First-principles data

Task: estimate the DFT-PBEsol result for ordered Co$_{3}$Al$_{0.5}$Ga$_{0.5}$ (space group P4/mmm) ((110) in-plane biaxial strain of -0.75%).
Answer: calculated band gap 0.0 eV

Task: estimate the DFT-HSE06 result for CdZn3Se3Te (space group R3m).
Answer: calculated band gap 1.8 eV